Computed values

[HSE03] ScAlN2 (P3m1), at 12 GPa: calculated energy band gap = 4.43 eV